{"compound": "ordered Mg0.25Zn0.75Te", "space_group": "P-43m", "system": "(211) face", "method": "r2SCAN+rVV10", "surface energy [J/m²]": 0.60}
{"compound": "CaLi2GeO4", "space_group": "I-42m", "system": "(001) face", "method": "DFT-r2SCAN", "remark": "may be polar", "surface energy [J/m²]": 2.12}